zinc-blende GaAs (F-43m), Ga on As's site, charge -2, atom: As with 4 Ga at 2.43 to 2.49 Å, 4.0 Å from the defect
functional: r2SCAN meta-GGA
ground-state partial charge on arsenic from Bader analysis: -0.67 e
change in As Bader charge relative to the perfect crystal: 0.00 e

alpha-quartz SiO₂ (No. 154), aluminum atom occupying a silicon lattice site paired with an arsenic atom occupying a silicon lattice site, charge 0, atom: As with 4 O at 1.64 to 1.70 Å, part of the defect
functional: r2SCAN meta-GGA
ground-state partial charge on arsenic from Bader analysis: 2.81 e

InN (No. 186), As substituting for N at an IDB*-type inversion domain boundary on (101̄0), defect charge of 0
functional: r2SCAN meta-GGA
net atomic charge of As from Bader analysis, site nearest the fault plane: -1.06 e
nearest-neighbor distance of As on the site nearest the fault plane: 2.473 Å
Bader charge of As far from the fault: -1.01 e
distance between As and its closest neighboring atom, far from the fault: 2.487 Å
relaxation volume at a bulk-like site far from the fault plane: 18.9 Å3

4H-SiC (No. 186), arsenic atom occupying a silicon lattice site paired with a missing carbon atom, 4H polytype, charge -1, on the C site with 4 Si at 1.89 Å and the Si site with 4 C at 1.89 to 1.90 Å, atom: As with 3 C at 1.99 to 2.00 Å, part of the defect
functional: r2SCAN meta-GGA
remark: the vacancy's electrons may be shared out unevenly
ground-state partial charge on arsenic from Bader analysis: 0.69 e

Ge (P63/mmc), As on Ge's site at the I3 (T2) stacking fault on (0001), charge +1
functional: r2SCAN (VASP)
net atomic charge of As from Bader analysis, site nearest the fault plane: -0.4 e
minimum As–Ge separation for the site nearest the fault plane: 2.499 Å
As off-site displacement (site nearest the fault plane): 0.00 Å
Bader charge of As far from the fault: -0.4 e
d_min(As–Ge) far from the fault: 2.498 Å
off-center displacement of As far from the fault: 0.00 Å

GaN (No. 186), substitutional As solute on the Ga site at the (0001) growth fault (I1), defect charge of 0
functional: r2SCAN meta-GGA
net atomic charge of As from Bader analysis, site nearest the fault plane: 1.34 e
nearest-neighbor distance of As on the site nearest the fault plane: 1.94 Å
Bader charge of As far from the fault: 1.35 e
distance between As and its closest neighboring atom, far from the fault: 1.944 Å
relaxation volume at a bulk-like site far from the fault plane: 6.3 Å3

clean (0001) surface of cobalt, As atom (bonded to 3 Co of the surface) of reacted AsH3 (split into As (on Co) and 3 × H (on Co)), adsorbed at a surface density of 1.19 × 10¹⁴ per cm²
functional: r2SCAN on r2SCAN+rVV10 geometries
remark: other products may be lower
initial-state Bader charge of As (no core hole): -0.17 e
Bader charge on core-ionised As, counting the hole's positive charge: -0.48 e
adsorbate Bader electron gain in the core-hole state (overstates charge transfer): 1.30

Ru (No. 194), substitutional As solute on the Ru site at the (0001) growth fault (I1)
functional: r2SCAN meta-GGA
net atomic charge of As from Bader analysis, site nearest the fault plane: -0.19 e
nearest-neighbor distance of As on the site nearest the fault plane: 2.677 Å
Bader charge of As far from the fault: -0.16 e
distance between As and its closest neighboring atom, far from the fault: 2.649 Å
relaxation volume at a bulk-like site far from the fault plane: 1.2 Å3